Calculations on monoclinic Tl₂Na₃Ag₃Se₄ (Cm, No. 8) with GGA-PBE yield a mean distance from the Tl site to its 11 nearest neighbours of 3.588 Å.